Calculated properties

Formula  Space group  System  Theory  Remark  Change in the work of rigid separation from the pure host value, per copper atom [eV]  Theoretical cohesive strength for rigid-block separation [GPa]  Change in peak cohesive stress (σ$_{max}$ − σ$_{max}$,pure)/σ$_{max}$,pure [%]
ruthenium (Ru)  P6$_{3}$/mmc, no. 194  (0001) cleavage through a layer of substitutional Cu on Ru sites, Cu coverage 7.9 atoms nm⁻² or 1 per 2 primitive 1×1 cells, no net cell charge, cleavage through a 2.13 Å interlayer gap  r2SCAN meta-GGA  not checked against measurements; r2SCAN probably overstates the clean faces' magnetism  -0.88  32.9  -16.9